Simulation summary

[r²SCAN] TaPd2Cu (space group #59): tantalum 5d occupation number per atom = 3.9, Ta 5d-band center vs. EF (occupied states) = -3.17 eV, palladium 4d occupation number per atom = 9.2, Pd 4d-band center vs. EF (occupied states) = -4.02 eV, copper 3d occupation number per atom = 9.7, Cu 3d-band center vs. EF (occupied states) = -3.33 eV